Simulation summary

1. monoclinic Ca1 Cu3 Ge2 O12 Si2 (#12): PBEsol+U (remark: doubtful: it includes the strain energy of another functional's geometry) formation energy referenced to the Im-3 phases of CaCu3Ge4O12 and CaCu3Si4O12 86.45 meV/atom